{"formula": "trigonal In2Ga4PBi5", "sg": "P3m1", "xc": "WC", "volume [Å3/atom]": 32}
{"formula": "tetragonal HgKRbSe", "sg": "I-4m2", "xc": "PBEsol", "volume [Å3/atom]": 32}
{"formula": "tetragonal InAuAg2", "sg": "P4/mmm", "xc": "AM05", "volume [Å3/atom]": 18}
{"formula": "tetragonal PtRu2W", "sg": "P4/mmm", "xc": "MS2", "volume [Å3/atom]": 14}
{"formula": "triclinic Al2Ga2Ba2Se5S3", "sg": "P1", "xc": "PET-OMat-S (machine-learned potential)", "volume [Å3/atom]": 29}
{"formula": "Hg4ZnS5", "sg": "I-4m2", "case": "+1% uniaxial strain along [100]", "xc": "PET-OMAD-S (machine-learned potential)", "volume [Å3/atom]": 24}
{"formula": "monoclinic V2CaO6", "sg": "C2/m", "xc": "PET-MAD-S 1.6 (machine-learned potential)", "volume [Å3/atom]": 15}
{"formula": "triclinic Zn3MgGe4As8", "sg": "P1", "xc": "HSE06", "volume [Å3/atom]": 23}